Computed values

At the DFT (PBEsol) level, CsRbCa2P2 in P4mm shows a ΔHf of -0.81 eV per atom.
At the BLYP level, Li2GeS3 in Imm2 shows a ΔHf of -0.97 eV per atom.
According to LAK, PdY3Ba in No. 221 (remark: doubtful: it includes the strain energy of another functional's geometry) has a ΔHf of -0.17 eV per atom.
At the hybrid DFT (HSE06) level, Ca4Fe in Pm-3m shows a ΔHf of 0.31 eV per atom.
According to MACE-MPA-0 (machine-learned potential), Co3VS4 in No. 215 has a ΔHf of -0.55 eV per atom.
At the hybrid DFT (HSE06) level, Sn2GeSiAs4 in No. 121 shows a ΔHf of 0.19 eV per atom.
At the DFT (PBEsol) level, SnPdPr in No. 189 shows a ΔHf of -0.88 eV per atom.
At the PET-OMat-S (machine-learned potential) level, SnLa4Se2S in No. 139 shows a ΔHf of -1.72 eV per atom.
At the mBEEF level, Cs4AuBr2Cl in P2/m shows a ΔHf of -1.73 eV per atom.
According to PBEsol+D3, strontium fluorosilicate in No. 225 has a ΔHf of -3.53 eV per atom.
At the DFT (PBEsol) level, CdHgBeS3 in No. 44 shows a ΔHf of -0.57 eV per atom.
At the DFT-LDA level, Hf2SiO in No. 194 shows a ΔHf of -1.65 eV per atom.